Relaxed structures from a DFT study of the Ga vacancy at the P core of the 30° Shockley partial in GaP (F-43m)

They can include metastable forms and reference structures, such as a clean host or a free molecule. Learned potentials proposed many of the starting structures, and made any amorphous part.

The defect in the dipole's cell (Ga287P288, charge +3), relaxed in r2SCAN:
575
Lattice="20.6184 -18.908 0.9328 19.5518 18.908 -0.8187 0 0 15.4207" pbc="T T T"
P 12.019 9.043 -0.349
Ga 27.622 9.812 -0.262
P 16.531 5.895 -0.181
Ga 25.432 6.676 -0.186
P 18.744 9.036 -0.156
P 25.41 9.032 -0.189
Ga 14.264 9.818 -0.229
P 14.292 12.187 -0.205
P 21.066 2.741 -0.063
Ga 23.277 3.531 -0.083
P 23.22 5.888 -0.135
Ga 18.763 6.676 -0.143
Ga 20.972 9.819 -0.145
P 20.986 12.182 -0.11
Ga 16.535 12.966 -0.128
Ga 23.21 12.963 -0.134
P 16.601 15.332 -0.045
P 23.285 15.327 -0.035
Ga 18.848 16.131 -0.015
Ga 21.185 0.385 0.053
Ga 25.835 -2.758 0.238
Ga 12.451 -2.788 0.302
P 28.169 -6.678 0.387
P 30.427 -3.467 0.391
Ga 10.283 -6.005 0.526
Ga 30.41 -5.864 0.481
P 8.068 -6.752 0.581
P 10.224 -3.654 0.648
Ga 5.955 -2.791 0.716
Ga 32.701 -2.782 0.781
P 6.083 -0.417 0.86
Ga 3.859 0.407 0.957
P 32.967 -0.408 1.104
P 39.638 -0.407 1.069
Ga 37.435 0.405 1.117
P 4.076 2.766 1.156
Ga 6.331 3.557 1.194
P 6.388 5.91 1.317
Ga 33.222 3.641 1.399
Ga 30.984 0.638 1.511
P 33.211 5.975 1.464
Ga 8.643 6.656 1.482
P 10.906 2.677 1.57
P 30.994 2.919 1.596
P 13.141 5.865 1.645
Ga 28.758 6.712 1.627
P 28.747 9.057 1.647
Ga 10.896 9.844 1.555
Ga 13.19 3.495 1.708
P 26.556 5.905 1.737
Ga 15.389 6.659 1.731
P 15.381 9.026 1.712
Ga 24.304 9.812 1.748
Ga 11.302 0.377 1.755
P 17.716 2.744 1.831
Ga 19.94 3.531 1.85
Ga 26.591 3.553 1.776
P 19.881 5.888 1.793
Ga 22.103 6.673 1.789
P 22.083 9.033 1.779
Ga 17.619 9.811 1.768
P 17.641 12.177 1.8
P 24.31 12.178 1.781
Ga 19.874 12.964 1.823
P 24.4 2.743 1.851
P 19.933 15.328 1.903
Ga 22.16 16.129 1.891
P 15.643 -0.407 2.006
P 22.337 -0.405 1.983
P 28.994 -0.39 1.979
Ga 17.858 0.391 1.981
Ga 24.548 0.388 1.963
P 18.019 -16.137 2.112
Ga 20.248 -15.339 2.085
P 20.234 -3.543 2.101
Ga 15.781 -2.763 2.115
Ga 22.459 -2.762 2.112
P 20.301 -12.98 2.161
Ga 15.883 -12.169 2.212
Ga 22.533 -12.194 2.172
P 15.873 -9.819 2.24
P 22.554 -9.832 2.2
Ga 24.789 -9.052 2.244
Ga 18.097 -9.038 2.198
P 18.07 -6.682 2.18
P 24.784 -6.686 2.219
Ga 20.295 -5.901 2.167
P 13.573 -3.571 2.201
P 26.992 -3.534 2.208
Ga 13.62 -5.932 2.258
Ga 27.023 -5.906 2.291
Ga 29.238 -2.756 2.267
P 29.281 -9.871 2.388
Ga 11.423 -9.095 2.372
P 11.416 -6.749 2.409
P 31.534 -6.679 2.445
Ga 6.991 -6.011 2.533
P 9.173 -2.746 2.465
Ga 33.786 -5.929 2.645
P 7.115 -3.633 2.594
P 33.833 -3.554 2.721
Ga 36.1 -2.78 2.816
Ga 6.859 0.515 2.843
P 2.752 -0.409 2.865
Ga 0.544 0.406 2.91
P 36.271 -0.407 3.015
Ga 34.096 0.454 3.073
P 7.482 2.737 3.15
P 34.252 2.803 3.313
P 9.767 5.82 3.445
Ga 32.107 6.718 3.423
Ga 9.797 3.432 3.485
P 29.878 5.971 3.547
P 12.014 9.03 3.507
Ga 29.847 3.642 3.553
Ga 12.01 6.649 3.553
Ga 14.257 9.816 3.627
Ga 27.624 9.794 3.593
P 14.321 2.723 3.68
P 27.696 2.778 3.72
Ga 16.572 3.515 3.736
P 16.516 5.876 3.674
P 23.22 5.885 3.716
Ga 18.752 6.663 3.712
Ga 25.431 6.673 3.669
P 18.737 9.025 3.698
P 25.408 9.026 3.666
Ga 20.965 9.81 3.71
P 14.28 12.19 3.651
P 20.98 12.174 3.741
Ga 16.524 12.966 3.726
Ga 23.204 12.953 3.723
P 21.067 2.739 3.786
Ga 23.275 3.53 3.769
P 16.579 15.333 3.809
P 23.274 15.32 3.778
Ga 18.823 16.13 3.838
P 12.089 -0.441 3.898
P 18.998 -0.407 3.898
P 25.659 -0.409 3.923
Ga 14.405 0.37 3.864
Ga 21.205 0.384 3.892
Ga 27.837 0.438 3.88
P 21.339 -16.138 4.008
Ga 23.578 -15.34 4.021
P 16.894 -3.553 4.043
Ga 19.11 -2.763 4.018
Ga 16.932 -15.329 4.057
P 16.966 -12.972 4.129
P 23.642 -12.982 4.103
Ga 19.194 -12.187 4.096
P 19.203 -9.827 4.124
Ga 21.432 -9.046 4.123
P 21.415 -6.685 4.104
Ga 16.957 -5.909 4.109
Ga 23.647 -5.909 4.132
P 23.595 -3.547 4.062
Ga 12.399 -2.782 4.076
Ga 25.828 -2.769 4.104
Ga 25.881 -12.2 4.167
P 25.913 -9.835 4.186
Ga 14.762 -9.055 4.181
P 14.74 -6.702 4.17
P 28.167 -6.681 4.247
P 12.547 -9.852 4.272
Ga 28.158 -9.062 4.29
Ga 10.257 -5.996 4.322
Ga 30.409 -5.878 4.344
P 10.172 -3.606 4.272
P 30.426 -3.481 4.268
P 8.056 -6.765 4.456
Ga 5.95 -2.813 4.563
Ga 32.699 -2.774 4.648
P 6.082 -0.444 4.773
Ga 3.843 0.407 4.81
P 39.568 -0.406 4.919
P 32.941 -0.398 4.976
Ga 37.366 0.408 4.977
P 4.074 2.762 5.014
Ga 6.328 3.548 5.092
P 6.388 5.906 5.165
Ga 33.212 3.637 5.284
P 33.207 5.971 5.34
Ga 8.643 6.653 5.342
Ga 10.896 9.843 5.412
Ga 30.959 0.639 5.457
P 10.939 2.667 5.492
P 30.982 2.922 5.48
P 13.147 5.869 5.509
Ga 28.752 6.716 5.496
P 28.746 9.057 5.504
Ga 13.193 3.503 5.586
P 19.877 5.88 5.646
P 26.549 5.907 5.593
Ga 15.391 6.663 5.588
Ga 22.099 6.662 5.644
P 15.382 9.028 5.564
P 22.072 9.02 5.634
Ga 17.62 9.811 5.621
Ga 24.29 9.795 5.605
P 17.64 12.176 5.649
P 24.284 12.151 5.64
P 17.715 2.739 5.679
P 24.386 2.742 5.705
Ga 19.939 3.523 5.7
Ga 26.576 3.558 5.654
Ga 19.871 12.963 5.674
P 19.932 15.327 5.742
Ga 22.161 16.128 5.734
P 15.624 -0.412 5.775
P 22.308 -0.411 5.838
Ga 17.845 0.384 5.782
Ga 24.508 0.386 5.825
Ga 20.231 -15.337 5.943
Ga 15.747 -2.766 5.941
P 28.967 -0.399 5.852
P 17.999 -16.137 5.973
P 20.291 -12.979 6.018
Ga 22.524 -12.19 6.03
P 18.065 -6.684 6.042
Ga 20.29 -5.905 6.026
P 13.528 -3.57 6.002
P 20.226 -3.547 5.96
Ga 22.449 -2.767 5.969
Ga 11.135 0.349 5.972
Ga 15.878 -12.171 6.076
P 15.869 -9.82 6.104
P 22.548 -9.83 6.056
Ga 24.785 -9.052 6.103
Ga 18.093 -9.041 6.058
P 24.78 -6.688 6.077
Ga 13.612 -5.93 6.091
P 26.983 -3.538 6.071
Ga 29.229 -2.763 6.143
P 29.281 -9.874 6.24
Ga 11.419 -9.093 6.204
P 11.409 -6.746 6.211
Ga 27.018 -5.909 6.151
P 31.533 -6.681 6.306
Ga 6.944 -5.996 6.401
Ga 9.129 -2.892 6.373
Ga 33.781 -5.917 6.505
P 6.94 -3.646 6.481
P 33.822 -3.54 6.593
Ga 36.089 -2.773 6.677
P 2.717 -0.408 6.699
Ga 0.522 0.408 6.735
Ga 7.064 0.435 6.759
P 36.236 -0.402 6.89
P 9.132 -0.599 7.047
Ga 34.041 0.442 7.014
P 7.457 2.752 7.025
P 34.237 2.798 7.192
Ga 9.76 3.47 7.34
P 9.766 5.848 7.307
Ga 32.089 6.741 7.293
P 29.867 5.976 7.408
Ga 12.012 6.663 7.41
P 12.018 9.04 7.364
Ga 27.618 9.816 7.444
P 14.372 2.74 7.538
Ga 29.847 3.639 7.453
P 16.532 5.893 7.529
Ga 25.429 6.673 7.531
P 25.408 9.026 7.522
Ga 14.262 9.821 7.48
P 14.288 12.191 7.501
P 21.061 2.737 7.643
P 27.687 2.776 7.574
Ga 16.597 3.538 7.591
Ga 23.272 3.527 7.632
P 23.217 5.883 7.573
Ga 18.763 6.672 7.567
P 18.739 9.031 7.553
Ga 20.965 9.811 7.565
P 20.969 12.172 7.597
Ga 16.532 12.967 7.578
Ga 23.188 12.953 7.58
P 18.954 -0.403 7.745
Ga 14.616 0.394 7.724
Ga 21.173 0.381 7.746
Ga 27.795 0.429 7.737
P 16.596 15.332 7.654
P 23.214 15.314 7.652
Ga 18.84 16.132 7.69
P 12.457 -0.448 7.767
P 25.62 -0.409 7.764
P 21.332 -16.138 7.856
Ga 16.914 -15.332 7.921
Ga 23.57 -15.336 7.878
P 23.583 -3.551 7.918
P 16.862 -3.542 7.888
Ga 19.085 -2.759 7.867
P 16.961 -12.974 7.991
P 23.639 -12.979 7.954
Ga 19.188 -12.188 7.956
Ga 25.883 -12.206 8.024
P 19.199 -9.83 7.982
P 25.914 -9.839 8.04
Ga 14.749 -9.042 8.039
Ga 21.428 -9.048 7.981
P 14.719 -6.685 8.025
P 21.41 -6.689 7.961
Ga 16.939 -5.9 7.964
Ga 23.64 -5.911 7.989
Ga 12.485 -2.809 7.966
Ga 25.811 -2.764 7.962
P 12.526 -9.818 8.136
Ga 28.158 -9.061 8.144
P 28.167 -6.681 8.103
P 30.431 -3.472 8.131
Ga 10.311 -6.062 8.176
Ga 30.408 -5.865 8.202
P 10.341 -3.746 8.155
P 8.07 -6.75 8.297
Ga 5.86 -2.791 8.428
Ga 32.702 -2.712 8.526
P 5.896 -0.416 8.582
Ga 3.751 0.431 8.667
P 39.613 -0.406 8.774
Ga 37.413 0.403 8.815
P 32.853 -0.354 8.902
P 4.057 2.777 8.87
Ga 6.325 3.551 8.946
P 6.384 5.91 9.03
Ga 33.163 3.626 9.156
P 33.199 5.97 9.198
Ga 8.64 6.666 9.201
P 9.214 -0.602 9.316
P 10.989 2.703 9.309
P 30.954 2.893 9.339
Ga 28.744 6.746 9.346
Ga 10.898 9.851 9.267
Ga 13.219 3.534 9.426
P 13.166 5.894 9.359
Ga 15.404 6.678 9.442
P 15.39 9.04 9.419
P 28.741 9.086 9.358
P 17.726 2.747 9.541
Ga 26.592 3.55 9.521
P 19.885 5.888 9.503
P 26.552 5.907 9.452
Ga 22.105 6.671 9.501
P 22.08 9.029 9.489
Ga 17.626 9.82 9.477
Ga 24.298 9.811 9.458
P 17.643 12.183 9.508
P 24.298 12.168 9.487
Ga 19.874 12.968 9.535
P 28.883 -0.398 9.646
Ga 11.315 0.377 9.628
P 24.393 2.745 9.566
Ga 19.946 3.53 9.561
P 19.927 15.33 9.612
Ga 22.151 16.133 9.609
P 15.66 -0.4 9.699
P 22.303 -0.408 9.689
Ga 17.868 0.393 9.679
Ga 24.505 0.387 9.681
P 18.008 -16.14 9.823
Ga 20.233 -15.338 9.798
P 20.213 -3.544 9.81
Ga 15.773 -2.757 9.826
Ga 22.439 -2.765 9.823
P 20.295 -12.98 9.873
Ga 15.867 -12.169 9.933
Ga 22.526 -12.193 9.887
P 22.548 -9.833 9.911
Ga 18.087 -9.038 9.912
P 18.058 -6.681 9.892
P 24.775 -6.692 9.931
Ga 20.283 -5.902 9.879
P 13.567 -3.561 9.911
P 26.968 -3.545 9.921
Ga 30.935 0.632 9.949
P 15.864 -9.816 9.956
Ga 24.783 -9.054 9.956
Ga 13.611 -5.917 9.966
Ga 27.011 -5.909 10.003
Ga 9.198 -2.885 10.035
Ga 29.196 -2.727 9.973
P 29.281 -9.864 10.097
Ga 11.415 -9.06 10.094
P 11.401 -6.712 10.126
P 31.54 -6.675 10.159
Ga 6.958 -5.961 10.237
P 6.984 -3.61 10.29
Ga 33.792 -5.918 10.353
P 33.852 -3.551 10.43
Ga 7.219 0.39 10.376
Ga 36.12 -2.779 10.529
P 2.731 -0.407 10.594
Ga 0.536 0.408 10.626
P 36.339 -0.417 10.731
Ga 34.152 0.375 10.799
P 7.506 2.714 10.845
P 34.255 2.76 11.024
Ga 32.091 6.752 11.145
Ga 9.789 3.461 11.165
P 9.777 5.846 11.151
P 12.022 9.043 11.218
Ga 29.879 3.707 11.274
P 29.859 6.027 11.261
Ga 12.018 6.666 11.261
Ga 14.265 9.823 11.335
Ga 27.626 9.846 11.302
P 14.361 2.75 11.391
P 27.727 2.761 11.429
Ga 16.595 3.536 11.448
P 16.534 5.895 11.385
P 23.226 5.893 11.43
Ga 18.764 6.676 11.423
Ga 25.438 6.689 11.384
P 18.746 9.037 11.408
P 25.416 9.045 11.376
Ga 20.973 9.821 11.42
P 14.291 12.192 11.357
Ga 16.534 12.968 11.44
Ga 23.212 12.973 11.43
P 21.071 2.744 11.502
Ga 23.28 3.534 11.487
P 20.989 12.185 11.452
P 16.6 15.331 11.524
P 23.276 15.337 11.501
P 12.281 -0.414 11.638
P 19.002 -0.402 11.609
P 25.607 -0.408 11.636
Ga 14.502 0.4 11.593
Ga 21.207 0.388 11.612
Ga 27.796 0.381 11.584
Ga 18.845 16.13 11.56
P 21.334 -16.136 11.715
Ga 23.571 -15.335 11.735
Ga 19.1 -2.758 11.734
Ga 16.912 -15.338 11.768
P 16.966 -12.977 11.839
P 23.641 -12.977 11.814
Ga 19.19 -12.189 11.809
P 19.2 -9.829 11.835
Ga 21.428 -9.046 11.835
P 21.408 -6.687 11.815
Ga 16.948 -5.9 11.823
Ga 23.639 -5.91 11.843
P 23.58 -3.551 11.771
P 16.88 -3.544 11.762
Ga 12.433 -2.768 11.823
Ga 25.808 -2.762 11.812
Ga 25.883 -12.194 11.879
P 25.916 -9.829 11.895
Ga 14.756 -9.038 11.896
P 14.729 -6.686 11.886
P 12.536 -9.811 11.999
Ga 28.16 -9.049 11.998
P 28.173 -6.67 11.953
Ga 10.26 -5.875 12.044
Ga 30.414 -5.846 12.046
P 30.445 -3.451 11.959
P 10.221 -3.495 12.078
P 8.067 -6.709 12.152
Ga 5.95 -2.773 12.264
Ga 32.738 -2.746 12.358
P 6.199 -0.413 12.383
Ga 31.014 0.627 12.448
Ga 3.959 0.401 12.477
P 33.067 -0.415 12.738
P 39.616 -0.409 12.653
Ga 37.421 0.404 12.691
P 4.091 2.763 12.708
Ga 6.346 3.537 12.762
P 6.396 5.903 12.866
Ga 33.195 3.628 12.968
P 33.215 5.969 13.037
Ga 8.644 6.668 13.04
P 31.002 2.874 13.139
Ga 10.898 9.853 13.118
P 10.964 2.704 13.162
P 13.162 5.887 13.215
Ga 28.749 6.748 13.205
P 28.742 9.089 13.215
Ga 13.203 3.523 13.28
Ga 26.599 3.552 13.337
P 26.555 5.911 13.304
Ga 15.401 6.676 13.295
P 15.391 9.04 13.275
P 22.084 9.035 13.345
Ga 17.628 9.821 13.333
Ga 24.303 9.819 13.313
P 24.308 12.179 13.347
P 17.725 2.748 13.396
P 24.401 2.747 13.422
Ga 19.946 3.533 13.416
P 19.886 5.892 13.359
Ga 22.107 6.675 13.355
P 17.652 12.185 13.365
Ga 19.885 12.973 13.388
P 15.678 -0.404 13.505
P 29.082 -0.343 13.482
Ga 11.143 0.368 13.549
Ga 17.882 0.393 13.511
P 19.962 15.336 13.471
Ga 22.203 16.134 13.46
P 22.314 -0.404 13.567
Ga 24.517 0.391 13.552
P 18.012 -16.138 13.676
Ga 20.238 -15.337 13.653
P 20.298 -12.978 13.728
Ga 22.529 -12.188 13.742
Ga 20.29 -5.9 13.737
P 20.229 -3.542 13.673
Ga 15.753 -2.759 13.682
Ga 22.452 -2.762 13.682
Ga 15.879 -12.167 13.78
P 15.873 -9.815 13.811
P 22.553 -9.827 13.766
Ga 18.095 -9.037 13.767
Ga 24.789 -9.046 13.811
P 18.066 -6.68 13.751
P 24.785 -6.682 13.784
Ga 13.609 -5.913 13.815
P 13.53 -3.56 13.762
P 26.996 -3.525 13.766
Ga 29.23 -2.692 13.803
P 29.283 -9.862 13.947
Ga 11.406 -9.03 13.931
Ga 27.024 -5.895 13.853
P 11.382 -6.666 13.953
P 31.537 -6.672 14.008
Ga 6.969 -5.944 14.101
Ga 9.176 -2.71 14.133
Ga 33.792 -5.93 14.212
P 7.003 -3.589 14.177
P 33.849 -3.563 14.29
Ga 36.111 -2.778 14.39
P 2.818 -0.403 14.4
Ga 7.27 0.404 14.382
Ga 0.594 0.403 14.459
P 36.32 -0.412 14.609
Ga 34.147 0.436 14.646
P 7.464 2.752 14.707
P 9.351 -0.477 14.77
P 34.263 2.792 14.87
Ga 9.738 3.48 14.986
P 9.769 5.857 15.004
Ga 32.098 6.744 14.975
Ga 29.881 3.63 15.063
P 29.88 5.97 15.102
Ga 12.011 6.665 15.11
P 14.364 2.733 15.243
P 27.718 2.781 15.275
Ga 16.59 3.539 15.302
P 12.485 -0.451 15.396
Ga 14.645 0.389 15.441
Ga 27.893 0.433 15.368
P 18.968 -0.399 15.477
P 25.695 -0.399 15.477
P 21.351 -16.139 15.566
Ga 16.932 -15.33 15.622
Ga 23.589 -15.345 15.574
P 16.882 -3.543 15.609
P 23.602 -3.541 15.626
Ga 19.101 -2.755 15.585
P 16.972 -12.972 15.693
P 23.649 -12.985 15.664
Ga 19.197 -12.185 15.663
Ga 25.891 -12.209 15.721
P 19.207 -9.826 15.689
P 25.918 -9.84 15.749
Ga 14.756 -9.042 15.746
Ga 21.435 -9.043 15.69
P 14.726 -6.687 15.736
P 21.42 -6.683 15.67
Ga 16.947 -5.901 15.676
Ga 23.651 -5.903 15.696
P 12.531 -9.815 15.832
Ga 28.161 -9.059 15.853
